Simulation summary

Formula, Space group, System, Method, Remark, Result
MgCrO4, Cmcm, Tb on Mg's site, r2SCAN with HSE06 band edges, further charges may be stable, number of unpaired non-4f electrons (q = +1) 0.00; number of unpaired non-4f electrons (q = 0) 1
MgIr3Si7(11-23), R-3c, Si termination above Si and 2 Si, r2SCAN, -, work function Φ 4.87 eV
Ca5Al2Sb6, Pbam, "Sn on Sb's site, site 4h at 0.02 0.4 0.5", r2SCAN+rVV10 with HSE06 band edges, -, acceptor level (-/0) above Ev 0.28 eV; acceptor level (-/0) below Ec 0.35 eV
Mg4P6ON12(110), I-43m, "half a layer of P termination above 2 N, from the bulk band edges", r2SCAN, -, E_vac − E_VBM 6.79 eV
baddeleyite (zirconia), -, defect pair of N substituting for O and Ta substituting for Zr, HSE06, -, binding energy for N_O^4+ + Ta_Zr^+ ⇌ (N_O–Ta_Zr)^5+ (positive if bound) -0.72 eV; binding energy for N_O^2+ + Ta_Zr^+ ⇌ (N_O–Ta_Zr)^3+ (positive if bound) -0.22 eV; binding energy for N_O^- + Ta_Zr^+ ⇌ (N_O–Ta_Zr)^0 (positive if bound) 0.50 eV; binding energy for N_O^- + Ta_Zr^0 ⇌ (N_O–Ta_Zr)^- (positive if bound) 0.14 eV
FeCoSn2(100), P2/m, half a layer of FeCo termination above 3 Sn, r2SCAN, -, work function Φ 4.15 eV
3R-WS2, R3m, "S vacancy, site 3a at 0 0 0.42", r2SCAN+rVV10 with HSE06 band edges, -, number of unpaired electrons in the 0 charge state 0.00; number of unpaired electrons in the -1 charge state 1
Chevrel-phase Mo3S4, -, "paired Mo-on-S and S-on-Mo antisites, charge: 0", r2SCAN, -, formation energy of a close antisite pair 5.72 eV